Simulation summary

formula  symmetry  functional  specific heat at constant volume at 298 K [kJ/(kg K)]
CaMgSe2  P4/mmm  r2SCAN meta-GGA  0.427
CaLaAlO4  I4mm  r2SCAN meta-GGA  0.504
Li5NBr2  Immm  r2SCAN meta-GGA  0.785
KZn4(BO3)3  P2/c  r2SCAN meta-GGA  0.598
BaSc2Si3O10  P2_1/m  r2SCAN meta-GGA  0.570
In7GaP8  F-43m  r2SCAN+rVV10  0.320
Rb2AgAsS4  P-1  r2SCAN+rVV10  0.384
M'-type lutetium orthotantalate  -  r2SCAN meta-GGA  0.270
SrNi2F6  P-31m  r2SCAN+U  0.605
Ba3YRhO6  R-3c  r2SCAN meta-GGA  0.332
KGa(SeO3)2  Pnma  r2SCAN meta-GGA  0.527
Cs3Fe2F9  P6_3/mmc  r2SCAN+U  0.451
Sm2O2S (samarium oxysulfide)  P-3m1  r2SCAN meta-GGA  0.292
Pb6MoO6(BO3)2  Cmcm  r2SCAN+rVV10  0.258
La2Cu2O2TeS  P4mm  r2SCAN meta-GGA  0.306
NaSmS2  R-3m  r2SCAN meta-GGA  0.394
ZrAuIn  F-43m  r2SCAN meta-GGA  0.178
Ba2FeInO5  Cmc2_1  r2SCAN+U  0.361
Ag2CdSiSe2S2  C2  r2SCAN meta-GGA  0.317
Ge2ON2  Imm2  r2SCAN meta-GGA  0.439
Mg2ScCr3Se8  R-3m  r2SCAN meta-GGA  0.368
Sr2ZnBiAs  P21/m  r2SCAN+rVV10  0.231
TaOBr3 (tantalum oxide tribromide)  C2/m  r2SCAN+rVV10  0.260
Li2Ag2TiS4  I-42m  r2SCAN meta-GGA  0.496
Ag2BeSnS4  I-42m  r2SCAN meta-GGA  0.375
Gd2Ge2O7 (gadolinium digermanate)  P4_12_12  r2SCAN meta-GGA  0.363
AgMgPt2O6  Cmmm  r2SCAN meta-GGA  0.300
Al2Te2Se  Imm2  r2SCAN+rVV10  0.294
CuScOS  R-3m  r2SCAN meta-GGA  0.549
Li3Sc(BO3)2  P2_1/c  r2SCAN meta-GGA  1.04
Mg2NiO3  P-3m1  r2SCAN+U  0.729
NaI3O8  P-4  r2SCAN meta-GGA  0.441